gaseous MoO2H2 (name: dihydridodioxomolybdenum) was studied in ωB97M-V//ωB97X-D3(BJ), where its Mo 4d weight in the excess-electron MO of the relaxed anion equals 75 %, its O 2p weight in the excess-electron MO of the relaxed anion equals 18 %, its proportion of the added electron's orbital lying outside the occupied shells of the free atoms at the optimized anion geometry equals 4 % and its root-mean-square orbital radius r_rms of the excess electron (relaxed anion) equals 1.4 Å.

the gas-phase reaction Si(CF3)(OMe)3 → Si(OMe)3 + CF3 was studied in ωB97M-V//PBE0-D3(BJ), where its ΔH_diss(298 K) of the bond equals 404.9 kJ/mol, its reaction free energy at 298 K and 1 bar equals 348 kJ/mol, its reaction free energy at 500 K and 1 bar equals 309 kJ/mol and its reaction free energy at 700 K and 1 bar equals 270 kJ/mol.

Within ωB97M-V/C-PCM//B3LYP-D4, aq. H2O2 oxidation of Ge(SiH3)3-SiH3 (Ge-Si bond, SiGe cluster model) (with 3 more explicit water molecules and 1 mol dm⁻³ etchant, oxidation in more than one step, not the most favourable route found) (remark: this method missed its lab check; ωB97M-V's barriers for Ge and SiGe are far above those from measured etch rates) is found to have a Δ‡G at 25 °C (greatest increase from the reactants or any preceding local minimum) of 137.3 kJ/mol.

single W atom on unsupported single-vacancy (SV) graphene, one C removed and the 3 vacancy-edge atoms exchanged for N was studied in r2SCAN+rVV10 (remark: this method missed its lab check), where its ETS (through-sheet penetration, free atom = 0) equals -2.75 eV, its ΔETS for passing through the sheet (ref. bulk W) equals 5.61 eV and its energy change from an adatom on the pristine sheet to the transition state for crossing the sheet equals -2.16 eV.